Calculations on an O atom (bonded to 1 In, 1 Ga and 2 Zn at 1.87 to 2.29 Å) in low-density non-crystalline InGaZnO$_4$ (mass density 5.53 g/cm³) (no defects, quench #6) with DFT-r2SCAN (remark: such values missed their lab check; a learned potential made the glass) yield a ¹⁷O C_Q of 1.49 MHz and an electric field gradient asymmetry parameter of 0.47.